Calculated properties

GGA-PBEsol gives Ru2Ni3Al3Si2 in Amm2 (remark: doubtful: the cell and its end members may not have kept one structure) an excess enthalpy over a mechanical mixture of Cmmm Ru2Ni3Al5 and Cmmm Ru2Ni3Si5 of -68.89 meV/atom.
LDA gives ruthenium nickel aluminum silicide (Ru2Ni3Al2Si3) in Amm2 (remark: doubtful: it includes the strain energy of another functional's geometry) an excess enthalpy over a mechanical mixture of Cmmm Ru2Ni3Al5 and Cmmm Ru2Ni3Si5 of -62.61 meV/atom.